Within r2SCAN+rVV10, a gain peak (mostly the symmetric C-H stretch of CH3 bonded to N) in the infrared difference spectrum (after less before, reacting groups only, field normal to the surface, 20 cm-1 line width) of the step Hf-O-H* + Hf(NMe2)4 → Hf-O-Hf(NMe2)3* + HNMe2 (earlier: HfCl4 binds at O-H and loses Cl as HCl, then H2O replaces the grafted group's Cl with OH, releasing HCl (three times)) on α-cristobalite SiO2(101) with 4.9 single silanols per nm² (1.6 nm² cell) (remark: not checked against measurements; the product may have lower forms) is found to have an integrated absorption intensity A gained per cell, as for one IR line of equal height of 170 km/mol. A Pd atom occupying a Mg lattice site (PdMg) in B1 MgO (total magnetic moment 1 μB for q = -1 and 0 μB for q = -2) was studied in HSE06 hybrid DFT (remark: such energies were too low in their lab check), where its vertical electron photoionization energy of the defect in charge state -2 equals 2.18 eV and its vertical luminescence energy for valence-band hole capture, initial defect charge -2 equals 4.36 eV. Within HSE06 hybrid DFT, N on O's site in amorphous In-Ga-Zn oxide (In:Ga:Zn = 1:4:1) (at an O site originally bonded to Ga at 1.85 Å, Ga at 1.91 Å, Ga at 2.01 Å, Fermi level at the conduction band minimum, against ½N2 and ½O2) (remark: a learned potential made the glass; not checked against measurements, and a related check on crystals missed; one site in one model; includes a lasting rearrangement of the glass) is found to have a formation energy at charge -1 of 3.20 eV. An O atom (bonded to 1 Ga and 2 Zn; 3.60 Å from the defect) at interstitial H (charge -1; as H on metal; nearest metals Zn at 1.6 Å, Ga at 1.7 Å, Ga at 3.1 Å, Zn at 3.2 Å and Zn at 3.4 Å) in amorphous oxide of Ga and Zn in the atomic ratio 1:5 was studied in r2SCAN meta-GGA (remark: not checked against measurements; a learned potential made the glass; usually not the lowest form at this charge; without the cell's charged background, about 0.2 eV higher per unit of positive charge; with the core hole its sign may differ), where its initial-state contribution to the O 1s binding energy shift from the average over O atoms in the defect-free film equals -0.33 eV and its O 1s binding energy shift in the initial-state approximation, relative to the same atom without the defect equals -0.14 eV.